DFT results

a free-standing (111) film of 6 cation layers cut from polar orthorhombic (Pca21) ZrO2 (polar axis c, with 1 × (OH⁻ added on the positive face and H⁺ added on the negative face), doped with 1 Si for Zr per 46 Å² cell, dopants in the outermost cation layer at the polarization's positive face) was studied in one-shot HSE06 on r2SCAN+rVV10 orbitals and geometries (remark: the same calculation in r2SCAN+rVV10 missed its lab check), where its energy of segregation from the middle of the slab (negative if exothermic) equals -1.455 eV per Si.